Task: estimate the r2SCAN meta-GGA result for LaNiCuAs₂ [I4̄m2, tetragonal].
Answer: volume per atom 18.1 Å³ per atom

Task: estimate the r2SCAN meta-GGA result for Cs₂AgPbF₆ [Fm3̄m, cubic].
Answer: reflectivity at 450 nm 2 %, reflectivity at 550 nm 0.0 %, reflectivity at 633 nm 3 % and reflectivity at 650 nm 7 %

Q: What does r²SCAN+U give for FrCoVF₆ [C2/m, monoclinic]?
A: The magnetic moment is 0.11 μB/atom.

Task: estimate the r2SCAN meta-GGA result for La2Mg4CuAu [Amm2].
Answer: Mg–Cu nearest-neighbor distance 2.74 Å, Mg–Au nearest-neighbor distance 2.79 Å, La–Cu nearest-neighbor distance 2.97 Å and La–Au nearest-neighbor distance 3.01 Å

Task: estimate the r2SCAN meta-GGA result for Nb₁₄MoIr [P4/mmm, tetragonal].
Answer: mean Bader atomic volume of niobium 16.9 Å3, mean Bader atomic volume of molybdenum 19.2 Å3 and mean Bader atomic volume of iridium 23.3 Å3

Task: estimate the r²SCAN+rVV10 result for CsTl₂IF₂ [P2₁/m, monoclinic].
Answer: electron density-of-states effective mass 2.4 m₀, conduction band effective density of states Nc at 300 K 9.2e+19 cm^-3, ΔE to next CB 0.00 eV, effective mass of a hole (m*h) 1.6 m₀, m*_DOS,h 1.9 m₀ and effective density of states for holes at T = 300 K 6.7e+19 cm^-3

Task: estimate the r²SCAN+rVV10 result for C12H21NO [P21].
Answer: H–O nearest-neighbor distance 1.00 Å, C–H nearest-neighbor distance 1.09 Å, nearest-neighbour C–C distance 1.34 Å, C–O nearest-neighbor distance 1.42 Å and C–N nearest-neighbor distance 1.48 Å

Q: What does HSE06 hybrid DFT give for ZnInGaTe₃S [P1, triclinic]?
A: The theoretical E_gap is 1.91 eV.

Q: What does HSE06 hybrid DFT give for Ba₂CuMgCr₂F₁₄ [C2/c, monoclinic]?
A: The theoretical E_gap is 4.43 eV.

Q: What does r2SCAN meta-GGA give for Mg₄RhPd₂Au [R3̄m, rhombohedral]?
A: The mean Bader atomic volume of magnesium is 5.4 Å3, the mean Bader atomic volume of rhodium is 26.8 Å3, the mean Bader atomic volume of palladium is 24.7 Å3 and the mean Bader atomic volume of gold is 28.5 Å3.

Q: What does r²SCAN+rVV10 give for Cs₃PaPu₂S₆ [C2/m, monoclinic]?
A: The saturation magnetisation μ_0M_s is 0.39 T and the electron spin polarisation at εF is 100 %.

Q: What does r2SCAN meta-GGA give for Ti₂Ni₂Cu₃ [C2/m, monoclinic]?
A: The plasma frequency is 3.47 eV, the Fermi-surface rms average of vF is 3.61 ×10⁵ m/s, the ρ0λ product is 15.6 ×10⁻¹⁶ Ω m², the ħω_p,min is 2.18 eV, the max. plasma freq. is 4.48 eV and the resistivity–mean free path product along the best axis is 9.58 ×10⁻¹⁶ Ω m².